| formula | space group | system | functional | remark | result | experiment |
|---|---|---|---|---|---|---|
| hexagonal ordered Ge0.5Si0.5O2 | P-6m2, No. 187 | - | DFT (PBEsol) | - | atomic volume 19.3 A^3/atom | - |
| monoclinic BrCdS2Sb | C2/m, No. 12 | - | DFT (r2SCAN) | - | calculated minimum vertical band gap 1.881 eV | - |
| hexagonal AlAuS2 | P63/mmc, No. 194 | - | DFT (PBE) | without LO-TO splitting | top zone-centre optical mode 482 cm^-1 | - |
| triclinic ordered MgSn0.25Ge0.25Si0.5N2 | P1, No. 1 | - | PET-OMAD-S (machine-learned potential) | - | VRH shear modulus G 83.80 GPa; Young's modulus E in the Hill approximation 212.6 GPa; Voigt-Reuss-Hill Poisson ratio ν_VRH 0.269; polycrystalline longitudinal sound velocity 8.094 km s⁻¹; transverse wave speed cT in a polycrystalline solid 4.552 km s⁻¹; Debye temperature ΘD from the average sound velocity 663.8 K | - |
| tetragonal C3Si2Sn | I-4m2, No. 119 | - | revPBE | - | hole effective mass (harmonic mean over directions) 0.442 m0 | - |
| orthorhombic Al5Ru | Amm2, No. 38 | - | MACE-MPA-0 (machine-learned potential) | - | E_f -0.23 eV atom⁻¹ | - |
| rhombohedral Co3RuSi4 | R3, No. 146 | -2% biaxial strain in the (0001) plane | r2SCAN+rVV10 | - | calculated Eg 0.00 eV | - |
| orthorhombic As2In3P | Pmm2, No. 25 | +2% biaxial strain in the (001) plane | DFT (r2SCAN) | - | strain energy 5.499 meV/atom; avg. in-plane stress (+ = tension) 1.567 GPa | - |
| rhombohedral ordered Sn2.5Ge0.5C2 | R3m, No. 160 | at 10 GPa | DFT (PBEsol) | - | volumetric change -8.791 % | - |
| TiMoN2 | P3m1 | +1.2% biaxial strain in the (0001) plane | DFT (PBE) | - | unit cell dimension a 2.923 angstrom; c 21.86 angstrom; ρ_calc 7.054 g/cm³; ⟨dNN⟩ 2.160 angstrom; min. Mo–1NN distance 2.191 angstrom; d_max from Mo to its first coordination shell 2.215 angstrom | - |
| Mo3S4Te2 | - | 2D sheet, +0.8% uniaxial strain along a shortest lattice vector | PBE0@PBE | - | calculated Eg 2.73 eV | - |
| rhombohedral AgBiS2 | R-3m, No. 166 | +3.6% uniaxial strain along [11-20] | CHGNet 0.3.0+D3(BJ) (machine-learned potential) | without LO-TO splitting | top zone-centre optical mode 190 cm^-1 | - |
| Hf3ZrO8 | Cmmm | at 15 GPa | DFT (r2SCAN) | - | unit cell dimension a 7.022 angstrom; lattice parameter b 9.931 angstrom; c 3.511 angstrom; ρ_calc 10.24 g/cm³; ⟨dNN⟩ 2.145 angstrom; min. Hf–1NN distance 2.141 angstrom | - |
| tetragonal AsFeSY | P4/nmm, No. 129 | spins alternating (100) planes | DFT (PBE) | - | density of states within about 0.4 eV of the Fermi energy 0.697 states/eV per atom; largest on-site spin moment 1.725 μB; energy relative to the ferromagnetically initialized state 11.53 meV per Fe atom | - |
| orthorhombic GeO6Si2 | C222, No. 21 | +2% biaxial strain in the (001) plane, other dimensions held | DFT (r2SCAN) | - | avg. in-plane stress (+ = tension) 5.035 GPa | - |
| orthorhombic As2B3Sb | Imm2, No. 44 | - | PET-MAD-S 1.6 (machine-learned potential) | - | VRH shear modulus G 105.9 GPa; Young's modulus E in the Hill approximation 247.1 GPa; Voigt-Reuss-Hill Poisson ratio ν_VRH 0.166; HV (empirical estimate) 15.99 GPa; polycrystalline longitudinal sound velocity 6.885 km s⁻¹; transverse wave speed cT in a polycrystalline solid 4.355 km s⁻¹ | - |
| ZrO2 | Pnma | - | DFT (PBEsol) | - | lowest ω_opt(Γ) (< 0 if imaginary) 18.39 cm^-1; mean high-frequency relative permittivity 3.239; long-wavelength index of refraction (isotropic average) 1.800 | ZrO2 (phase not stated): electronic permittivity = 4.8 (from refractive index squared), refractive index = 2.15 |
| Zr4Bi5P3 | Pm | - | revPBE | doubtful: it includes the strain energy of another functional's geometry | E_f -0.44 eV atom⁻¹ | - |
| tetragonal AgBrCl3Li3 | I4mm, No. 107 | -1% uniaxial strain along [110] | DFT (PBE) | - | calculated minimum vertical band gap 3.235 eV | - |
| trigonal CdS6Zn5 | P3m1, No. 156 | - | PBE0 | - | calculated Eg 3.38 eV | - |
| monoclinic ordered In0.25Ga0.375Al0.375N | Pm, No. 6 | Pm order with 67% unlike pairs | DFT (r2SCAN) | - | atomic volume 12.0 A^3/atom | - |
| TiNbMo2 | Imm2 | -1.6% uniaxial strain along [100] | SCAN | - | density of states within about 0.2 eV of the Fermi energy 0.798 states/eV per atom; average band velocity magnitude at EF 4.477 10⁵ m/s | - |
| tetragonal Al5In2P7 | I-4m2, No. 119 | - | GFN1-xTB (tight binding) | - | compression modulus 70 GPa | - |
| MgGeAs2 | I-42d | on the lattice of MgSiAs2 | WC | - | Debye temperature ΘD from the average sound velocity 263.4 K | - |
| tetragonal AlBi2O6Ru | P4/mmm, No. 123 | - | MACE-MPA-0 (machine-learned potential) | - | VRH shear modulus G 49.77 GPa; Young's modulus E in the Hill approximation 136.9 GPa; C11 266.2 GPa; C12 137.8 GPa; C13 143.1 GPa; C33 260.1 GPa | - |
| HfSnS3Se | P3m1 | - | rev-vdW-DF2 | - | hole effective mass (harmonic mean over directions) 0.318 m0 | - |
| hexagonal PSeV2 | P-6m2, No. 187 | - | PET-OMat-S (machine-learned potential) | without LO-TO splitting | top zone-centre optical mode 364 cm^-1 | - |
| CaCu5-type LaNi5 | P6/mmm, No. 191 | - | vdW-DF | doubtful: the smearing may have much effect on the result | magnetic moment 0.18 μB/atom | - |
| hexagonal C2SiTaTi2 | P-6m2, No. 187 | - | AM05 | doubtful: the average over energy may be far from the value at the Fermi level itself, and can even change the other way | density of states within about 0.4 eV of the Fermi energy 0.359 states/eV per atom | - |
| YInGa2Al2P6 | Cm | - | MACE-MPA-0 (machine-learned potential) | - | lowest ω_opt(Γ) (< 0 if imaginary) -27.08 cm^-1 | - |
| Sr2SnTiO6 | I4/m | - | DFT (r2SCAN) | doubtful: it includes the strain energy of another functional's geometry | E_f -3.00 eV atom⁻¹ | - |
| monoclinic AgCu3Pt2 | Pm, No. 6 | - | DFT (PBEsol) | - | ρ_calc 14.02 g/cm³; ⟨dNN⟩ 2.589 angstrom; unit cell dimension a 4.658 angstrom; lattice parameter b 2.704 angstrom; c 6.475 angstrom; ∠(a, c) of the conventional cell 90.71 deg | - |